Calculated properties

r2SCAN meta-GGA run on monoclinic HfO2 in P21/c, C on O's site next to interstitial Li, charge +1, on the O site with 4 Hf at 2.14 to 2.25 Å finished: Bader charge of Hf (one atom 3.7 Å from the defect's centre) = 2.64 e, Bader charge of O (one atom 3.9 Å from the defect's centre) = -1.34 e, Bader charge of Hf (one atom 3.9 Å from the defect's centre) = 2.64 e, Bader charge of O (one atom 5.6 Å from the defect's centre) = -1.33 e